monoclinic MnAg$_{2}$F$_{5}$ in C2/c / r²SCAN+U shifted to the HSE06 gap / direct optical absorption onset E$_{onset}$ at 1 μm⁻¹ 3.74 eV / calculated blueshift of the absorption onset from the bandgap 0.11 eV / direct optical absorption onset E$_{onset}$ at 10 μm⁻¹ 3.86 eV / direct-transition absorption coefficient α(589 nm) 0.00 per μm / limiting efficiency of a 0.5-micrometre-thick solar cell based on the direct absorption spectrum 0.4 %
tetragonal CeNaRb$_{2}$F$_{6}$ in I4/m / r²SCAN+U / mean atomic volume 18.3 Å3/atom